Computed values

At the OFR2 level, orthorhombic Mg2Cd5Te7 [No. 44] shows a hole mass (harmonic mean over directions) of 0.276 m_e.
According to DFT-PBEsol, monoclinic KHBr2 [No. 15] (remark: doubtful) has a hole mass (harmonic mean over directions) of 1.188 m_e.
At the vdW-DF3-opt1 level, Zn4AsPN6 [Cm] shows a hole mass (harmonic mean over directions) of 0.851 m_e and an energy of mixing from Zn2PN3 and Zn2AsN3 in the Cmc21 structure of 4.722 meV/atom.
According to LDA (VWN), tetragonal Sr2TeH2 [No. 139] has a hole mass (harmonic mean over directions) of 0.620 m_e.
According to DFT (LDA), monoclinic Cs2I2S5O [No. 8] has a hole mass (harmonic mean over directions) of 1.269 m_e.
At the DFT (LDA) level, orthorhombic Ga2Al2As3Sb [No. 35] shows a hole mass (harmonic mean over directions) of 0.129 m_e, a shear modulus (Hill average) of 39.07 GPa, a Young's modulus (Hill average) of 98.83 GPa, a Poisson's ratio (Hill average) of 0.265 and a Vickers hardness (empirical estimate) of 5.899 GPa.
According to DFT (LDA), orthorhombic Al2PAsO8 [No. 65] has a hole mass (harmonic mean over directions) of 1.295 m_e.
According to AM05, hexagonal ordered KSe0.5S0.5 [No. 186] has a hole mass (harmonic mean over directions) of 1.047 m_e and an energy of mixing from KS and KSe in the P63/mmc structure of 10.13 meV/atom.
At the r2SCAN+rVV10 level, rhombohedral Be3ZnS3Te [No. 160] shows a hole mass (harmonic mean over directions) of 0.415 m_e.
According to DFT-r2SCAN, trigonal NaInZrF6 [No. 149] has a hole mass (harmonic mean over directions) of 1.996 m_e.
At the rSCAN level, hexagonal RbGaGe [No. 194] shows a hole mass (harmonic mean over directions) of 0.057 m_e.
At the DFT-r2SCAN level, tetragonal GaB2N2P [No. 119] shows a hole mass (harmonic mean over directions) of 0.344 m_e, a shear modulus (Hill average) of 169.8 GPa, a Young's modulus (Hill average) of 403.7 GPa, an elastic constant C11 of 460.1 GPa and an elastic constant C12 of 35.74 GPa.
At the DFT-PBEsol level, tetragonal CaWSe2O2 [No. 80] (remark: doubtful) shows a hole mass (harmonic mean over directions) of 1.505 m_e.
According to DFT-r2SCAN, orthorhombic Pb2ZnS3 [No. 63] has a hole mass (harmonic mean over directions) of 0.539 m_e.
According to DFT-PBEsol, monoclinic Lu4N2TeSSe [No. 8] (remark: doubtful) has a hole mass (harmonic mean over directions) of 0.372 m_e.
At the DFT-PBEsol level, orthorhombic CsCuCdTe2 [No. 67] shows a hole mass (harmonic mean over directions) of 0.673 m_e, a shear modulus (Hill average) of 7.43 GPa, a Young's modulus (Hill average) of 19.45 GPa, a Poisson's ratio (Hill average) of 0.310 and a longitudinal speed of sound in a polycrystal of 2.202 km/s.
According to v2-sregTM, cubic NbIrPb [No. 216] (remark: doubtful) has a hole mass (harmonic mean over directions) of 0.721 m_e.
At the r2SCAN+D3(BJ) level, triclinic PtGe3S4Se2Te2 [No. 1] (remark: doubtful) shows a hole mass (harmonic mean over directions) of 0.605 m_e.
According to DFT-PBEsol, La3YPd4O10 [Pm] (remark: doubtful) has a hole mass (harmonic mean over directions) of 2.559 m_e.
According to DFT-PBEsol, rhombohedral Y3GaO6 [No. 146] (remark: doubtful) has a hole mass (harmonic mean over directions) of 2.653 m_e.
According to r2SCAN+SOC, Cs2K2Mg4Sb3As [I4mm] has a hole mass (harmonic mean over directions) of 0.512 m_e and an energy of mixing from CsKMg2Sb2 and CsKMg2As2 in the P4mm structure of 10.80 meV/atom.
At the DFT (LDA) level, VIrSn [F-43m] (remark: doubtful: the gap is so narrow that the bands may be inverted) shows a hole mass (harmonic mean over directions) of 0.400 m_e.
At the HLE16 level, monoclinic PbSn2ZnSe2S2 [No. 8] shows a hole mass (harmonic mean over directions) of 0.600 m_e.
According to mTASK, orthorhombic ordered Zn0.5Cd0.5At2 [No. 17] (periodic 2/2 multilayer) has a hole mass (harmonic mean over directions) of 0.744 m_e.
At the PBEsol+D3(BJ) level, trigonal SrZn2P2 [No. 164] (at 6 gigapascals) shows a hole mass (harmonic mean over directions) of 0.215 m_e.
At the DFT-r2SCAN level, Al4BAs5 [R3m] shows a hole mass (harmonic mean over directions) of 0.214 m_e.
According to DFT-r2SCAN, rhombohedral CdMg3STe3 [No. 160] (remark: doubtful) has a hole mass (harmonic mean over directions) of 0.438 m_e.
According to DFT-r2SCAN, Be2SeTe [I-42d] has a hole mass (harmonic mean over directions) of 0.424 m_e, a shear modulus (Hill average) of 48.69 GPa, a Young's modulus (Hill average) of 118.2 GPa, an elastic constant C11 of 116.1 GPa and an elastic constant C12 of 44.91 GPa.
At the DFT-PBEsol level, rhombohedral Mg5SSeTe3 [No. 160] shows a hole mass (harmonic mean over directions) of 0.497 m_e.
At the DFT-r2SCAN level, orthorhombic Cs2Ni2CoS4 [No. 69] shows a hole mass (harmonic mean over directions) of 3.796 m_e, a highest zone-centre vibration of the computed cell of 379.5 cm⁻¹ and a largest spin moment on one atom of 1.078 μB.
According to DFT-PBEsol, Sr2SbBr [R-3m] has a hole mass (harmonic mean over directions) of 0.416 m_e, a shear modulus (Hill average) of 14.26 GPa, a Young's modulus (Hill average) of 35.89 GPa, an elastic constant C11 of 49.55 GPa and an elastic constant C12 of 17.93 GPa.
According to DFT-r2SCAN, trigonal Sn2GeSTe2 [No. 156] has a hole mass (harmonic mean over directions) of 0.273 m_e.